Sr2AsBr (R-3m, No. 166), under biaxial strain of +1.2% in the (0001) plane by PET-OMAD-S (machine-learned potential) => energy relative to the unstrained cell 1.721 meV/atom, mean in-plane stress, positive in tension 0.714 GPa